| Crystal | Symmetry | Method | Remark | Magnetic moment per atom [Bohr magnetons per atom] |
|---|---|---|---|---|
| CoIr2S5 | P-1 | r²SCAN+rVV10 | - | 0.12 |
| alpha-NaFeO2-type SrHfN<sub>2</sub> | - | r2SCAN | - | 0.00 |
| WRu<sub>3</sub> | No. 187 | r2SCAN | - | 0.00 |
| MgCo2S4 | Fd-3m | r2SCAN | - | 0.00 |
| Sr<sub>2</sub>YCoO<sub>5</sub> | No. 123 | r²SCAN+U | the magnetic order is undecided | 0.00 |
| Ta<sub>3</sub>Te | No. 63 | r2SCAN | - | 0.00 |
| YFeScCrN<sub>4</sub> | No. 65 | r2SCAN | - | 0.00 |
| Ta<sub>2</sub>NbCo<sub>9</sub> | No. 166 | r2SCAN | - | 0.47 |
| Na<sub>2</sub>AgCr<sub>2</sub>O<sub>8</sub> | No. 2 | r²SCAN+U | - | 0.00 |
| BeMnF6 | C2 | r2SCAN | - | 0.00 |
| beta-tellurium dioxide | No. 61 | r²SCAN+D4 | - | 0.00 |
| Ti<sub>4</sub>MnN<sub>2</sub> | No. 63 | r2SCAN | - | 0.00 |